Calculated properties

## Y2BiS [R-3m]
r2SCAN+rVV10 results
absorption of a small sphere in water (400 to 700 nm): 14 μm²/μm³
absorption of a small sphere in water (700 to 1350 nm): 9.8 μm²/μm³

## trigonal Rb₃Ag₂CdCl₉ [P3̄m1]
r2SCAN+rVV10 results
absorption of a small sphere in water (400 to 700 nm): 5.8 μm²/μm³
absorption of a small sphere in water (700 to 1350 nm): 34 μm²/μm³